First-principles data

When PdSeS in #19 (carriers: electrons, per-atom: 0.1) is calculated with PBEsol, the superconducting critical temperature T_c with 0.1 extra electrons per atom is 22.4 K, the anisotropic T_c at a doping of 0.1 electrons per atom is 23.2 K, the e-ph coupling parameter at an excess electron concentration of 0.1 per atom is 2.03 and the Allen-Dynes logarithmic average frequency ω_ln for n-type doping of 0.1 carriers per atom is 10.1 meV.